Crystal; Symmetry; Method; Result
Mo3NiB3; Cmcm, No. 63; r²SCAN; "density 8.78 g/cc; ΔE vs. competing phases -3 meV per atom; cohesion energy 6.24 eV/atom; density of states at the Fermi energy 0.35 per eV per atom"
Ni2CrSe4; Cm; r²SCAN; "density 6.41 g/cc; ΔE vs. competing phases 44 meV per atom; cohesion energy 3.76 eV/atom; density of states at the Fermi energy 0.38 per eV per atom"
NbBe; Cmcm; r²SCAN; "density 6.36 g/cc; cohesion energy 5.26 eV/atom; density of states at the Fermi energy 0.765 per eV per atom"
ThCu4Au; F-43m; r²SCAN; "density 12.11 g/cc; ΔE vs. competing phases -9 meV per atom; cohesion energy 4.46 eV/atom; density of states at the Fermi energy 0.51 per eV per atom"
diphosphorus trisulfide (P2S3); P21/c, No. 14; r2SCAN+rVV10; "density 2.32 g/cc; ΔE vs. competing phases 26 meV per atom; cohesion energy 3.45 eV/atom"
NaInSn2; P212121, No. 19; r²SCAN; "density 5.19 g/cc; ΔE vs. competing phases 2 meV per atom; cohesion energy 2.71 eV/atom"
Cu2Ga2Se3S; C2, No. 5; r²SCAN; "density 5.31 g/cc; ΔE vs. competing phases 4 meV per atom; cohesion energy 3.60 eV/atom"
Y12Co6Ag; Im-3, No. 204; r²SCAN; "density 5.56 g/cc; ΔE vs. competing phases 32 meV per atom; cohesion energy 4.32 eV/atom; density of states at the Fermi energy 0.84 per eV per atom"